Crystal  Case  Functional  Result
aluminum nitride  W$_{\mathrm{Al}}$, charge state +1, S = 1, approximately C_3v symmetry  HSE06 hybrid DFT  net spin on all the Al atoms 0.15 electrons; net spin on all the N atoms 0.40 electrons; net spin on all the W atoms 1.45 electrons
alpha-aluminium oxide  nearest-neighbor Mg$_{\mathrm{Al}}$–Zr$_{\mathrm{Al}}$ pair, q = +1, S = 1/2, approximately C1 symmetry  DD-PBE0 on HSE06 geometries  net spin on all the Al atoms -0.02 electrons; net spin on all the Mg atoms 0.01 electrons; net spin on all the O atoms 1.02 electrons; net spin on all the Zr atoms 0.00 electrons